compound & system & functional & remark & energy (enthalpy) relative to AcBbA BcCaB stacking [meV per unit cell] & vertical distance between the nearest atomic planes of adjacent layers [Å] \\
\hline
bilayer of α-In2Se3-type In2S3 (fourfold side down) on α-In2Se3-type In2S3 (fourfold side up) midway between AcBbA BcCaB and AcBbA CaAbC stacking & under 4 GPa of vertical compressive stress, atomic planes lettered upward, capitals mark anions & r2SCAN+rVV10 & not checked against measurements; a layer's own planes slip at some shifts, so it may keep its form only by symmetry & 61.44 & 2.716 \\